GFN1-xTB (tight binding) gives Ge3Si [P3m1] (-4.5% biaxial strain in the (0001) plane) a computed bandgap energy of 0.00 eV.